compound, space group, method, result
Y₅ScZn₄, "Pmmm, No. 47", r2SCAN, J_s 0.024 T; spin polarization at the Fermi level 6 %
CaFe₂Ti₂(PO₄)₆, "R3, No. 146", r2SCAN+U, J_s 0.21 T